Calculated properties

When a B atom (in B2H6; bonded to 3 H, and to O of the surface) of reacted B2H6 (rearranged) on hydroxyl-covered monoclinic HfO<sub>2</sub>(001) with a bridging OH density of 7.6 × 10¹⁴ cm⁻² (coverage 0.95 per nm²) is calculated with r²SCAN+rVV10 (remark: other products may be lower), the shortest bond length B-H is 1.20 Å, the longest bond length B-H is 1.35 Å, the bond length B-O (to the surface) is 1.46 Å and the height above the adsorbate-free surface's top heavy atom is 1.2 Å.